Q: What does r2SCAN with half a core hole give for an O atom (neighbours Ga at 1.84 Å (which has 4 O), In at 2.14 Å (6 O), In at 2.15 Å (5 O)) in In-Ga-O in the amorphous phase (In:Ga at. ratio 2:1) (defect-free, quenched sample 3, 1 eV broadening, energy scale calibrated to ZnO's measured peak) (remark: such values missed their lab check; a learned potential made the glass)?
A: The O K-edge absorption onset at a cross section of 0.25 Mb is 531.95 eV, the intensity-weighted mean energy of the O K-edge absorption (528–548 eV) is 538.49 eV, the location of the 1st of 3 maxima in the O K-edge absorption cross-section is 534.5 eV, the position of the 2nd of 3 oxygen K-edge absorption peaks is 536.7 eV and the O K-edge XANES peak position (peak 3 of 3) is 540.3 eV.

Task: estimate the r2SCAN with half a core hole result for an O atom (neighbours Zn at 1.99 Å (which has 4 O), In at 2.10 Å (5 O), In at 2.20 Å (5 O), In at 2.38 Å (5 O); 3.97 Å from the defect) at an O vacancy (charge +2; the missing O was bonded to 4 In; nearest metals In at 2.2 Å, In at 2.2 Å, In at 2.4 Å, In at 2.4 Å and In at 3.0 Å) in In-Zn-O in the amorphous phase (In:Zn at. ratio 5:1) (1 eV broadening, energy scale calibrated to ZnO's measured peak) (remark: such values missed their lab check; a learned potential made the glass).
Answer: O K-edge absorption onset at a cross section of 0.25 Mb 531.31 eV, intensity-weighted mean energy of the O K-edge absorption (528–548 eV) 538.24 eV, location of the 1st of 2 maxima in the O K-edge absorption cross-section 533.8 eV and position of the 2nd of 2 oxygen K-edge absorption peaks 538.1 eV

Q: What does LAK with a full core hole on r2SCAN geometries give for the mean spectrum of 8 random O atoms in amorphous InGaZnO4 (cooled at 270 K/ps) (defect-free, quenched sample 5, 1 eV broadening, energy scale calibrated to ZnO's measured peak) (remark: such values missed their lab check; a learned potential made the glass)?
A: The O K-edge absorption onset at a cross section of 0.25 Mb is 532.01 eV, the intensity-weighted mean energy of the O K-edge absorption (528–548 eV) is 538.53 eV, the location of the 1st of 2 maxima in the O K-edge absorption cross-section is 534.8 eV and the position of the 2nd of 2 oxygen K-edge absorption peaks is 539.7 eV.

Task: estimate the r2SCAN with a full core hole result for an O atom (neighbours Ga at 1.81 Å (which has 4 O), Zn at 1.92 Å (4 O), Ga at 1.95 Å (5 O)) in Ga-Zn-O in the amorphous phase (Ga:Zn at. ratio 1:1) (defect-free, quenched sample 4, 1 eV broadening, energy scale calibrated to ZnO's measured peak) (remark: such values missed their lab check; a learned potential made the glass).
Answer: O K-edge absorption onset at a cross section of 0.25 Mb 532.59 eV, intensity-weighted mean energy of the O K-edge absorption (528–548 eV) 539.03 eV, location of the 1st of 5 maxima in the O K-edge absorption cross-section 535.1 eV, position of the 2nd of 5 oxygen K-edge absorption peaks 536.8 eV, O K-edge XANES peak position (peak 3 of 5) 539.2 eV and energy of the 4th of 5 peaks in the oxygen K-edge X-ray absorption spectrum 544.8 eV